monoclinic (VO)$_2$F$_4$·3H$_2$O in C2/c, no. 15; r2SCAN+U+rVV10; per-atom electron population of the occupied V(3d) states 2.9; DOS-weighted average of E − E$_{VBM}$ over occupied V 3d states -3.08 eV; per-atom electron population of the occupied O(2p) states 4.8; DOS-weighted average of E − E$_{VBM}$ over occupied O 2p states -4.04 eV; per-atom electron population of the occupied H(1s) states 0.3; DOS-weighted average of E − E$_{VBM}$ over occupied H 1s states -7.88 eV
monoclinic Ca$_2$Mn$_2$Si$_2$C in C2/m, no. 12; HSE06; calculated band-gap energy 0.00 eV
tetragonal Sr$_2$Ag$_3$Zn$_4$Sn in P$\bar{4}$m2, no. 115; r2SCAN; wavelength at the reflectance minimum 730 nm; R$_{min}$ at the reflectivity dip 67 %
tetragonal Y$_4$SbTe$_7$ in P$\bar{4}$m2, no. 115; r2SCAN+rVV10; electronic DOS at the Fermi energy 0.14 per eV per atom
orthorhombic Ba$_3$RuN$_3$ in Cmcm, no. 63, 99Ru Mössbauer effect; r2SCAN; δ(Ru) relative to metallic Ru 0.28 mm/s; Mössbauer quadrupole coupling of ruthenium -0.32 mm/s; main component V$_{zz}$ of the EFG tensor at Ru -4.11 ×10²¹ V/m²; EFG asymmetry parameter η at the Ru site 0.40
La2SiCl2 in R-3m; r2SCAN+rVV10 shifted to the HSE06 gap; calculated E$_{onset}$ − E$_g$ 0.18 eV; direct absorption onset at α = 10 μm⁻¹ 0.85 eV; α$_{direct}$ at λ = 589 nm 26 per μm; ideal solar cell efficiency for a 0.5 μm thick absorber with direct absorption only 17.2 %
monoclinic Ti$_2$V$_2$N$_3$ in C2/m, no. 12; r2SCAN; incompressibility 232 GPa
tetragonal Ba$_5$Mg$_4$Au$_4$ in I4/m, no. 87; r2SCAN; single-crystal elastic constant C16 1.5 GPa
LaMn6Ge6 in Amm2; r2SCAN; net magnetization 0.00 μB per atom
tetragonal Y$_5$P$_4$S in I4/m, no. 87; r2SCAN; intensity reflection coefficient at 450 nm 33 %; intensity reflection coefficient at 550 nm 32 %; intensity reflection coefficient at 633 nm 31 %; intensity reflection coefficient at 650 nm 31 %
monoclinic K$_3$AgNp$_2$S$_6$ in C2/m, no. 12; r2SCAN+rVV10; m*$_{DOS}$ (electrons) 12 m_0; effective density of states at the conduction band edge at 300 K 1.1e+21 cm⁻³; separation between the lowest conduction band and the next one of the same spin 0.01 eV; m$_h$ 7.6 m_0; density of states effective mass of holes 9.1 m_0; effective density of states in the valence band at 300 K 6.9e+20 cm⁻³
LiSr2ReO6 in I4/m; r2SCAN; mean Bader effective charge Q$_B$ of Li 0.91 e; mean Bader effective charge Q$_B$ of Sr 1.65 e; mean Bader effective charge Q$_B$ of Re 3.09 e; mean Bader effective charge Q$_B$ of O -1.22 e
rhombohedral Ag$_3$In$_3$SnS$_8$ in R$\bar{3}$m, no. 166; r2SCAN; mean Bader effective charge Q$_B$ of Ag 0.54 e; mean Bader effective charge Q$_B$ of In 1.42 e; mean Bader effective charge Q$_B$ of Sn 1.70 e; mean Bader effective charge Q$_B$ of S -0.94 e
cubic Ru$_2$GaGe in Fm$\bar{3}$m, no. 225; r2SCAN; free-carrier plasma frequency 7.02 eV; rms Fermi velocity ⟨v_F²⟩^(1/2) 7.22 ×10⁵ m/s; ρ$_0$ × λ 8.82 ×10⁻¹⁶ Ω m²
cubic Ta$_2$WMo in Fm$\bar{3}$m, no. 225; r2SCAN; calculated band-gap energy 0.00 eV
MgTe2F10 in Ibam; r2SCAN+rVV10; effective mass of electrons 1.60 m_0